First-principles data

According to GGA-PBEsol, Si substituting for Ga in wurtzite GaP (P63mc) (under -0.75% of biaxial strain in the (0001) plane, 1 in 18) has a lattice constant a of 3.804 Å, a lattice constant c of 6.319 Å, a mean distance from the doped site to its 4 nearest neighbours of 2.274 Å and a change in volume per atom of -0.289 %.
At the DFT-LDA level, Ga2PSb (P3m1) shows a density of states within about 0.4 eV of the Fermi level of 0.083 states/eV per atom.
At the GGA-PBE level, a (010)-oriented surface of monoclinic hafnium dioxide (10.4 Å thick) shows an electron affinity of 1.97 eV. As measured, HfO2 (phase not stated) has an electron affinity of 2.5 eV.
At the GGA-PBE level, a (11-20)-oriented surface of ZnSiSe3 (R3c, #161) (9.7 Å thick) (remark: doubtful: the cells may differ in a second way, such as a distortion that only some of them made, so their differences needn't come from the stated change) shows a mean distance to the nearest neighbour of 2.288 Å, a distance between the film's outermost nuclei of 11.59 Å and a shortest distance between two atoms of 2.206 Å.
At the GGA-PBE level, a (100)-oriented surface of Sr2LaTaAs4 (C2/m, #12) (14.3 Å thick) shows a mean distance to the nearest neighbour of 2.803 Å, a distance between the film's outermost nuclei of 13.23 Å and a shortest distance between two atoms of 2.582 Å.
At the DFT-LDA level, a neutral H interstitial in Ag5Pb2O6 (P-31m) (26-atom cell, from the pure elements) (remark: doubtful: it includes the strain energy of another functional's geometry) shows a formation energy of -0.99 eV.
According to r²SCAN, a sheet of monoclinic InSe (C2/m) (4 layers) has a mean electron effective mass of 0.31 m_e.
According to r²SCAN, a (010)-oriented surface of GeSi2C2Sn (Cm, #8) (6.9 Å thick) has a mean distance to the nearest neighbour of 1.965 Å, a distance between the film's outermost nuclei of 6.356 Å and a shortest distance between two atoms of 1.779 Å.